Q: What does r²SCAN give for InAl5Sb6 [Pm]?
A: The lattice constant a is 7.643 Å, the lattice constant b is 4.411 Å and the lattice constant c is 10.80 Å.